Simulation summary

We ran r2SCAN on Ru at the Σ9 (114)[1-10] symmetric tilt grain boundary in bcc Mo (most stable site, one solute atom per 0.84 nm²) and found that its nearest Mo neighbour distance from the Ru solute is 2.50 angstrom, its q_Bader of the Ru solute is -1.05 e and its V_Vor(Ru solute) is 14.7 Å^3.